Within AMSET without the carriers' screening of phonons (r2SCAN's bands fitted to HSE06's, with spin-orbit coupling), Na2PdO2 (space group Immm) is found to have a Fröhlich scattering fraction for holes in the impurity-free crystal at 600 K of 96 %, a ratio of the maximum p-type power factor along the best axis to the worst-axis power factor at the same carrier concentration (AMSET, 600 K) of 17.8, a (S²σ)_max for hole doping along the highest-PF axis (AMSET, T = 600 K) of 15.3 μW/(cm K²), a p-type conductivity at p = 10¹⁹ cm⁻³ and 600 K (AMSET) of 1 S/cm and a hole drift mobility μ computed using AMSET at a carrier density of 10¹⁹ cm⁻³ and 600 K of 1 cm² V⁻¹ s⁻¹. Within r2SCAN+rVV10, Rb2Zn3SiAs4 (space group C222) is found to have a bulk modulus of 36 GPa. Li6Au (space group Cmcm) was studied in r2SCAN, where its cell volume per atom equals 18.6 Å³/atom. The (10-1) surface of Th2Cu7Al3 (space group P2/m) was studied in r2SCAN, where its surface energy σ equals 1.57 J m-2. MnSiO3 (space group C2/c) was studied in Boltzmann equation in the hybrid HSE06, where its coherence fraction κC/κL at 300 K (HSE06, BTE) equals 21.29 % and its mean relative phonon linewidth at 300 K (HSE06) equals 3.5 %. Cr3Si(210) surface (space group Pm-3n) was studied in r2SCAN, where its workfunction equals 4.48 eV. As measured, Cr3Si (phase not stated) has a work function of 3.23 eV (1400 K, thermionic emission). Th3IrTe2 (space group P4/mmm) was studied in r2SCAN, where its cell volume per atom equals 26.9 Å³/atom. Within Boltzmann equation in r2SCAN, Ag2ZnGeTe4 (space group I-4) is found to have a coherence fraction κC/(κP + κC) at 300 K from r2SCAN BTE calculations of 6.04 %, a max/min LTC anisotropy at 300 K (DFT-r2SCAN + BTE) of 1.02, a minimum principal component of κph(300 K) from the BTE at the r²SCAN level of 1.38 W m⁻¹ K⁻¹, an average phonon linewidth-to-frequency ratio at 300 K from the Boltzmann transport equation with r2SCAN of 3.85 % and a κl,avg (300 K, phonon BTE, r2SCAN) of 1.39 W m⁻¹ K⁻¹.